r2SCAN gives Ta3Nb2B6 (Cmmm) a states at Fermi level with spin-orbit coupling of 0.25 per eV per atom and a cohesive energy with spin-orbit coupling of 7.42 eV/atom.
r2SCAN+rVV10 shifted to the HSE06 gap predicts that NdUBr6 (Amm2, no. 38) (remark: 4f levels left out) has a calculated onset above band gap of 0.03 eV, an onset of direct absorption at 10 per μm of 5.24 eV, a direct absorption at 589 nm of 3.8 per μm and an efficiency of an ideal solar cell 0.5 μm thick by direct absorption of 25.0 %.
r2SCAN predicts that Ta2NiRh2 (Cmc21, no. 36) has a states at the Fermi level of 0.44 per eV per atom.
r2SCAN predicts that Nb2WGa2 (P4/mbm, no. 127) has an interband ε2 (0.5 eV) of 76, an interband ε2 (0.75 eV) of 52, an interband ε2 (1 eV) of 38, an interband ε2 (1.25 eV) of 33, an interband ε2 (1.5 eV) of 24 and an interband ε2 (2 eV) of 19.
HSE06 predicts that Ba3Sb4O (P21/c, no. 14) has a calculated band gap of 0.8 eV.
r2SCAN gives PdRh2Se4 (C2/m) an electrons per atom (filled shells, Pd 4d) of 9.0, a band centre from the Fermi level (filled shells, Pd 4d) of -3.12 eV, an electrons per atom (filled shells, Rh 4d) of 8.0, a band centre from the Fermi level (filled shells, Rh 4d) of -2.75 eV, an electrons per atom (filled shells, Se 4p) of 4.3 and a band centre from the Fermi level (filled shells, Se 4p) of -3.99 eV.
r2SCAN predicts that Sc11Ru4 (Fm-3m, no. 225) has a states at the Fermi level of 0.45 per eV per atom.
r2SCAN predicts that HgCrIO6 (P312, no. 149) has a formation energy of -0.9 eV/atom.